Calculated properties

compound, case, method, remark, result
gas-phase reaction RhCl3 → RhCl2 + Cl, -, a collision-limit estimate on PBE0-D3(BJ), not checked against measurements; a ground state's spin is unsure, log₁₀ of the upper-bound high-pressure-limit rate coefficient in s⁻¹ at 200 °C -5.8; log₁₀ of the upper-bound high-pressure-limit rate coefficient in s⁻¹ at 300 °C -2.0; log₁₀ of the upper-bound high-pressure-limit rate coefficient in s⁻¹ at 400 °C 0.7
amorphous oxide of In and Ga in the atomic ratio 1:2, "O atom (bonded to 2 In and 1 Ga; 3.53 Å from the defect) at an O vacancy (charge 0; the missing O was bonded to 4 In; nearest metals In at 1.9 Å, In at 2.1 Å, In at 2.2 Å, Ga at 3.3 Å and In at 3.6 Å)", LAK on r2SCAN geometries, such values missed their lab check; a learned potential made the glass, ¹⁷O QCC (C_Q) 5.48 MHz